Simulation summary

Q: What does HSE06 give for LuNi₄Ga₂Al (R3̄m) (+1% biaxial strain in the (10-10) plane)?
A: The mean atomic volume is 14.1 A^3/atom.

Task: estimate the PBEsol result for wurtzite MgS (P63mc).
Answer: ΔEf -1.42 eV per atom
Experiment gives MgS (rock salt, Fm-3m) a formation enthalpy of -346 kJ/mol.

Q: What does optB88-vdW give for NiAg₅In₄ (C2/m) (+2.4% biaxial strain in the (001) plane)?
A: The electronic density of states near the Fermi level (within about 0.2 eV) is 0.448 states/eV per atom.

Task: estimate the r2SCAN result for MgSc2Sn2 (P4/mbm).
Answer: electronic density of states near the Fermi level (within about 0.2 eV) 0.387 states/eV per atom

Task: estimate the rev-vdW-DF2 result for Sc4PtZnAlGa (R3m) (remark: doubtful: it includes the strain energy of another functional's geometry).
Answer: ΔEf -0.69 eV per atom

Q: What does B1WC give for Zn₂TlAlCl₄ (Cm) (on the lattice of Hg2TlAlCl4)?
A: The calculated electronic band gap is 1.55 eV.

Task: estimate the r2SCAN result for Ni₄AuIn (C2/m).
Answer: mean atomic volume 13.1 A^3/atom

Task: estimate the PET-OMat-S (machine-learned potential) result for ScSi₂ (Cmcm).
Answer: ΔEf -0.52 eV per atom